First-principles data

Q: What does HSE06 give for O_N in Hf5Zr2N2 [C2/m] (site fraction 1/8) (remark: doubtful: it includes the strain energy of another functional's geometry)?
A: The energy of substitution is -1.6 eV.

Task: estimate the vdW-DF result for In_Ir in Cu3Au-type TiIr3 (site fraction 1/24) (remark: doubtful: it includes the strain energy of another functional's geometry).
Answer: energy of substitution 1.0 eV

Task: estimate the SCAN+rVV10 result for Al_Ge in Pt2Ge [I4/mmm] (site fraction 1/8) (remark: doubtful: it includes the strain energy of another functional's geometry).
Answer: energy of substitution -1.5 eV

Q: What does r2SCAN give for Cu_Cr in CrSnO2 [P6_3/mmc] (site fraction 1/8)?
A: The energy of substitution is 4.0 eV.

Task: estimate the PBEsol result for Se substituting for S (next to 1 Cd and 3 Hg) in MgCdHg3S5 [R3m] (1 in 20).
Answer: energy of substitution 0.1 eV

Q: What does PET-OMat-S+D3(BJ) (machine-learned potential) give for Na_Cd in CdSnP2 chalcopyrite (site fraction 1/10)?
A: The energy of substitution is 0.5 eV.

Task: estimate the WC result for Cu_Sn in hexagonal PtSn (site fraction 1/16) (remark: doubtful: it includes the strain energy of another functional's geometry).
Answer: energy of substitution 1.7 eV

Q: What does r²SCAN+SOC give for Mg_Sr in SrPtPd2As [C2/m] (site fraction 1/6) (remark: doubtful: it includes the strain energy of another functional's geometry)?
A: The energy of substitution is 1.7 eV.